DFT results

C15 YPt₂
functional: DFT-r2SCAN
shear modulus: 80.5 GPa
Young's modulus: 210 GPa
Poisson ratio: 0.30
density: 14.2 g/cm³
hydrostatic bulk modulus: 179 GPa
universal anisotropy index: 0.26

LaMgSi [P4/nmm]
functional: DFT-r2SCAN
shear modulus: 44.2 GPa
Young's modulus: 107 GPa
Poisson ratio: 0.21
density: 4.34 g/cm³
hydrostatic bulk modulus: 62.1 GPa
universal anisotropy index: 0.12